Simulation summary

PBEsol gives cubic TaHfWMo [F-43m] an elastic Debye temperature of 265.1 K.
EAM (force field) gives tetragonal FePdNi [I4mm] a lowest optical phonon at the zone centre (negative if imaginary) of 139.1 cm⁻¹.
HSE06 gives LaTaGe [P4/nmm] (remark: without LO-TO splitting) a top optical phonon of 219 cm⁻¹.
HSE06 predicts that TaMoB2 [Amm2] has an energy of formation of -0.76 eV per atom.
PET-MAD-S 1.6 (machine-learned potential) gives monoclinic SrY2F8 [C2/m] a volume of 13.2 Å³ per atom.
r²SCAN gives orthorhombic La2Al3Si [Pmm2] a lattice constant a of 4.351 Å, a lattice constant b of 4.462 Å, a lattice constant c of 7.534 Å, a density of 4.392 g/cm³ and a mean distance to the nearest neighbour of 2.764 Å.
PBEsol on HSE06 bands + SOC predicts that rock-salt magnesium oxide (+1.5% axial strain in the [111] direction) has an electron mobility at 300 K (mean over directions) of 312.8 cm²/(V s), an electron mobility at 300 K (along the stress) of 316.4 cm²/(V s) and an electron mobility at 300 K (across the stress, on average) of 311.1 cm²/(V s). As measured, unstrained MgO (rocksalt, Fm-3m) has an electron mobility of 10 cm²/(V s) (300 K, Hall mobility).
PET-OMat-S (machine-learned potential) gives cubic ZrPtGe [F-43m] a longitudinal speed of sound in a polycrystal of 4.663 km/s, a transverse speed of sound in a polycrystal of 2.381 km/s and an elastic Debye temperature of 293.1 K.